First-principles data

amorphous InGaZnO4 of low density (4.75 g/cm³), In atom (with a share of the trapped electrons; neighbours O at 2.16, 2.19 and 2.30 Å; nearest metal In at 2.90 Å; 3.25 Å from the defect) at an O vacancy holding one H (charge -1; as H on metal; the missing O was bonded to 2 In and 1 Ga; nearest metals Ga at 1.8 Å, In at 2.2 Å, Zn at 2.7 Å, Ga at 3.0 Å and In at 3.2 Å) | LAK ΔSCF on r²SCAN geometries (remark: not checked against measurements; a learned potential made the glass; it may ionize in a larger cell; metals trap two of the electrons, and in HSE06 such forms are almost never as stable as charge +1; without the cell's charged background, about 0.2 eV higher per unit of positive charge) | In 3d chemical shift in binding energy, referenced to the average of all In sites in the defect-free film -0.56 eV